Simulation summary

When the gas-phase dissociative ionization e⁻ + n-Si4H10 → SiH3SiH2SiH2SiH2⁺ (rearranged) + H + 2 e⁻ (parent molecule: tetrasilane) is calculated with PBE0-D3(BJ)//ωB97X-D3(BJ) (remark: not checked against measurements), the thermochemical threshold at 0 K is 10.02 eV.
We ran CCSD(T)//ωB97X-D3(BJ) on the TiOI + I⁺ + 2e⁻ channel in the electron ionization of gas-phase TiOI2 (remark: not checked against measurements; some of this molecule's thresholds have a large triples correction; includes a large, rough spin-orbit shift) and found that its thermochemical threshold at 0 K is 13.42 eV.
We ran ωB97M-V//ωB97X-D3(BJ) on the gas-phase negative-ion formation process SbO + e⁻ → O + Sb⁻ (remark: not checked against measurements) and found that its thermochemical threshold at 0 K is 3.03 eV.
We ran PBE0-D3(BJ)//ωB97X-D3(BJ) on the gas-phase dissociative electron attachment e⁻ + FeCpEt(CO) → FeCpEt⁻ + CO (remark: not checked against measurements; a ground state's spin is unsure) and found that its thermochemical threshold at 0 K is 0.23 eV.
When the gas-phase dissociative electron attachment e⁻ + Ga(SiMe3)Cl2 → Ga(SiMe3)Cl⁻ + Cl is calculated with B2GP-PLYP-D3(BJ)//ωB97X-D3(BJ) (remark: not checked against measurements), the thermochemical threshold at 0 K is 2.63 eV.
When gas-phase NH2⁺ formation via e⁻ + SiCl2(NH2) → SiCl2 + NH2⁺ + 2e⁻ is calculated with CCSD(T)//ωB97X-D3(BJ) (remark: not checked against measurements), the thermochemical threshold at 0 K is 13.84 eV.
We ran r²SCAN-D4//ωB97X-D3(BJ) on dissociative electron capture by gaseous CuF(OH) to form the CuF⁻ anion and neutral OH (remark: not checked against measurements; the double hybrid and the other functionals disagree) and found that its thermochemical threshold at 0 K is 1.80 eV.
When the gas-phase dissociative ionization e⁻ + SiF3(SMe) → SiF3⁺ + SMe + 2 e⁻ is calculated with ωB97M-V//ωB97X-D3(BJ) (remark: not checked against measurements), the thermochemical threshold at 0 K is 13.06 eV.
When dissociative electron capture by gaseous SnF3Cl to give SnF3 + Cl⁻ is calculated with CCSD(T)//ωB97X-D3(BJ) (remark: not checked against measurements), the thermochemical threshold at 0 K is 0.11 eV.
When electron-impact ion-pair formation from gas-phase MoOBr giving MoBr⁺ and O⁻ is calculated with CCSD(T)//ωB97X-D3(BJ) (remark: not checked against measurements; some of this molecule's thresholds have a large triples correction), the thermochemical threshold at 0 K is 13.01 eV.
We ran B2GP-PLYP-D3(BJ)//ωB97X-D3(BJ) on the gas-phase dissociative electron attachment e⁻ + AsH2(OMe) → AsH(OMe) + H⁻ (remark: not checked against measurements) and found that its thermochemical threshold at 0 K is 2.37 eV.
When dissociative attachment (e + PdH → Pd + H⁻, gas phase) is calculated with PBE0-D3(BJ)//ωB97X-D3(BJ) (remark: not checked against measurements), the thermochemical threshold at 0 K is 1.72 eV.
We ran CCSD(T)//ωB97X-D3(BJ) on the gas-phase dissociative electron attachment e⁻ + SiMe2(NHSiMe3) → SiMe2 + NHSiMe3⁻ (remark: not checked against measurements) and found that its thermochemical threshold at 0 K is 1.84 eV.
We ran ωB97M-V//ωB97X-D3(BJ) on the gas-phase dissociative ionization e⁻ + XeF → Xe + F⁺ + 2 e⁻ (remark: not checked against measurements) and found that its thermochemical threshold at 0 K is 17.71 eV.
When the gas-phase dissociative ionization e⁻ + CH2CHO → CH2=C=O⁺ + H + 2 e⁻ (parent molecule: vinoxy radical) is calculated with PBE0-D3(BJ)//ωB97X-D3(BJ) (remark: not checked against measurements), the thermochemical threshold at 0 K is 11.08 eV.
When the gas-phase dissociative ionization e⁻ + Mn(iPr-amd) → Mn⁺ + iPr-amd + 2 e⁻ (iPr-amd: N,N'-diisopropylacetamidinato) is calculated with B2GP-PLYP-D3(BJ)//ωB97X-D3(BJ) (remark: not checked against measurements), the thermochemical threshold at 0 K is 10.20 eV.
We ran ωB97M-V//ωB97X-D3(BJ) on the gas-phase dissociative ionization e⁻ + As(OH) → As⁺ + OH + 2 e⁻ (remark: not checked against measurements; an atom's spin-orbit lowering may be too small) and found that its thermochemical threshold at 0 K is 12.84 eV.
When dissociative electron capture by gaseous ZrF4(CO) to form the ZrF4⁻ anion and neutral CO is calculated with r²SCAN-D4//ωB97X-D3(BJ) (remark: not checked against measurements), the thermochemical threshold at 0 K is -0.29 eV.
We ran r²SCAN-D4//ωB97X-D3(BJ) on the gas-phase dissociative ionization e⁻ + TaCl5(CO) → TaCl4(CO)⁺ + Cl + 2 e⁻ (remark: not checked against measurements) and found that its thermochemical threshold at 0 K is 10.79 eV.
When the gas-phase electron-impact dissociative ionization e + SbHF2 → SbF2⁺ + H + 2e is calculated with ωB97M-V//ωB97X-D3(BJ) (remark: not checked against measurements), the thermochemical threshold at 0 K is 11.32 eV.
We ran ωB97M-V//ωB97X-D3(BJ) on the appearance of Bi⁺ from gas-phase BiO under electron impact (co-products: O + 2 e⁻) (remark: not checked against measurements; an atom's spin-orbit lowering may be too small) and found that its thermochemical threshold at 0 K is 10.74 eV.
When dissociative electron capture by gaseous WBr3 to give WBr2 + Br⁻ is calculated with CCSD(T)//ωB97X-D3(BJ) (remark: not checked against measurements), the thermochemical threshold at 0 K is 0.47 eV.
When the gas-phase DEA channel SiF(OH) + e⁻ → SiF + OH⁻ is calculated with r²SCAN-D4//ωB97X-D3(BJ) (remark: not checked against measurements), the thermochemical threshold at 0 K is 3.75 eV.
When the gas-phase dissociative ionization e⁻ + LaCl3(NH3) → LaCl2(NH3) + Cl⁺ + 2 e⁻ is calculated with PBE0-D3(BJ)//ωB97X-D3(BJ) (remark: not checked against measurements), the thermochemical threshold at 0 K is 18.46 eV.